Computed values

Task: estimate the HSE06 hybrid DFT result for AgYSe2 (1 0 0) [No. 113] (9.9 Å thick film).
Answer: mean nearest-neighbor separation 2.622 Å, extent of the slab's atomic coordinates along the surface normal 9.875 Å and shortest interatomic contact 2.513 Å

Task: estimate the DFT-LDA result for W3TaGeSi7 [No. 99] (remark: doubtful: it includes the strain energy of another functional's geometry).
Answer: formation energy -0.38 eV per atom